1. MgLaCuZn [F-43m], (110)-oriented surface, d_slab = 9.7 Å: hybrid DFT (HSE06) density of states within about 0.2 eV of the Fermi level 0.447 states/eV per atom
2. Hf2NbAg [P4/mmm], (110)-oriented surface, d_slab = 7.1 Å: HISS (remark: doubtful) density of states within about 0.2 eV of the Fermi level 1.013 states/eV per atom
3. InAu3Sn [Pmmn], (100) surface, 3.7 Å film: DFT (r2SCAN) (remark: doubtful) density of states within about 0.2 eV of the Fermi level 0.269 states/eV per atom
4. Y2RhSn [P21/m], (010)-oriented surface, d_slab = 7.7 Å: hybrid DFT (HSE06) density of states within about 0.2 eV of the Fermi level 0.496 states/eV per atom
5. In2Sb2Se3Te3 [C2/m], sheet, 1 layer: HSE12 density of states within about 0.2 eV of the Fermi level 0.272 states/eV per atom
6. Nb3Ir4Zn [P4/mmm], (110) surface, 10.1 Å film: DFT-PBEsol density of states within about 0.2 eV of the Fermi level 0.869 states/eV per atom
7. YHf4Ru5 [P4/mmm], (110)-oriented surface, d_slab = 4.6 Å: DFT (LDA) density of states within about 0.2 eV of the Fermi level 0.907 states/eV per atom
8. TiNb4Mo5 [P4/mmm], (101)-oriented surface, d_slab = 12.5 Å: DFT (r2SCAN) density of states within about 0.2 eV of the Fermi level 0.839 states/eV per atom
9. AgSbSe3 [C2/m], (100)-oriented surface, d_slab = 13.6 Å: hybrid DFT (HSE06) density of states within about 0.2 eV of the Fermi level 0.428 states/eV per atom
10. SrLa4Pt4, (100)-oriented film, thickness ≈ 10 Å, indices referred to the ordered cell, Y substituted for the outermost La: hybrid DFT (HSE06) density of states within about 0.2 eV of the Fermi level 0.559 states/eV per atom
11. La3Zn2Ga [Cmmm]: mBEEF density of states within about 0.2 eV of the Fermi level 1.082 states/eV per atom
12. La4InTe3 [I4/mmm], (100)-oriented surface, d_slab = 16.0 Å: DFT-PBEsol density of states within about 0.2 eV of the Fermi level 0.484 states/eV per atom
13. GaBi2 [I4/mmm]: DFT (r2SCAN) density of states within about 0.2 eV of the Fermi level 0.411 states/eV per atom, mean Fermi velocity 11.22 10⁵ m/s
14. TaAu5 [P-62m], (10-10)-oriented surface, d_slab = 8.5 Å: DFT-PBEsol density of states within about 0.2 eV of the Fermi level 0.689 states/eV per atom
15. ruthenium oxide (RuO2) [P42/mnm], (110)-oriented surface, d_slab = 15.8 Å: hybrid DFT (HSE06) density of states within about 0.2 eV of the Fermi level 0.373 states/eV per atom
16. PtTe5, (100) film, about 10 Å thick, with Se for the outermost Te: HSE12s+SOC density of states within about 0.2 eV of the Fermi level 0.376 states/eV per atom